DFT results

Within r2SCAN+U, Fe(SeO4)F [C2/c] is found to have a mean on site force constant (Fe) of 262 N/m, a mean on site force constant (Se) of 916 N/m, a mean on site force constant (O) of 272 N/m and a mean on site force constant (F) of 119 N/m.